* surface reaction HCOOH_ads → COOH_ads + H_ads on single-crystal Mo(111): optB88-vdW//rev-vdW-DF2 (remark: not checked against measurements) energy of reaction with all species adsorbed separately -0.30 eV